DFT results

optB88-vdW//rev-vdW-DF2 run on BHCl2_ads on rhodium (100) (remark: the same calculation in rev-vdW-DF2 missed its lab check on binding energies) finished: harmonic free energy of adsorption at 10 Pa and 200 °C = -0.66 eV, harmonic free energy of adsorption at 10 Pa and 300 °C = -0.41 eV, harmonic free energy of adsorption at 10 Pa and 400 °C = -0.17 eV